Computed values

crystal  case  functional  remark  Maxwellian electron-impact ionization rate coefficient at T$_e$ = 2 eV [m³/s]  Maxwellian electron-impact ionization rate coefficient at T$_e$ = 3 eV [m³/s]  Maxwellian electron-impact ionization rate coefficient at T$_e$ = 5 eV [m³/s]  Maxwellian electron-impact ionization rate coefficient at T$_e$ = 10 eV [m³/s]
gaseous P(vinyl)  name: vinylphosphorus  binary-encounter-Bethe (BEB) theory on G0W0 levels//ωB97X-D3(BJ)  not checked against measurements  3.5e-16  2.6e-15  1.5e-14  7.2e-14
gaseous Mo(NtBu)H2  name: (tert-butylimido)dihydridomolybdenum  binary-encounter-Bethe (BEB) theory on G0W0 levels//ωB97X-D3(BJ)  not checked against measurements  7.2e-16  5.2e-15  3.1e-14  1.5e-13